Calculated properties

Crystal  Space group  Case  Method  Result
AsSe2Te  #1  -  DFT-r2SCAN  volumetric mass density 4.08 g/cm3; decomposition energy (negative if stable) 37 meV/atom; cohesive energy 2.61 eV/atom
ITcY  #166  -  DFT-r2SCAN  volumetric mass density 5.81 g/cm3; decomposition energy (negative if stable) -19 meV/atom; cohesive energy 4.74 eV/atom; DOS at E_F 0.35 per eV per atom
BHf4N2  #74  -  DFT-r2SCAN  net spin moment 0.0 μB/atom
H3NiRb  #194  -  DFT-r2SCAN  H2 release energy 0.78 eV per molecule; relative mass loss Δm/m_0 for the first H2 release step 1.37 %
D03 Fe3Ga  #225  double counting: fixed, bands: pbesol, kelvin: 600  PBEsol+DMFT at 600 K with a fixed double counting, paramagnetic  DMFT gap in the paramagnetic phase 0.0 eV; largest persistent on-site moment along one axis in the paramagnetic DMFT solution 2.35 μ_B; largest instantaneous local magnetic moment along one axis from DMFT 2.63 μ_B
Ba3F2O5Y2  #139  -  DFT-r2SCAN  bulk modulus B_0 92 GPa
Fe4Ni15Si  #123  -  DFT-r2SCAN  bulk modulus B_0 216 GPa
NiPt2  #62  -  DFT-r2SCAN  volumetric mass density 17.74 g/cm3; decomposition energy (negative if stable) 23 meV/atom; cohesive energy 5.44 eV/atom; DOS at E_F 0.89 per eV per atom